First-principles data

TlLuGeTe3 (space group P2_1/m) by r2SCAN+rVV10 -> computed bandgap 0.78 eV
AcTh2GeN5 (space group I4/mcm) by DFT-HSE06 -> computed bandgap 2.78 eV
CoNi2PdN (space group P4/mmm) by DFT-HSE06 -> computed bandgap 0.00 eV
potassium dititanate (K2Ti2O5) (space group C2/m) by DFT-HSE06 -> computed bandgap 5.05 eV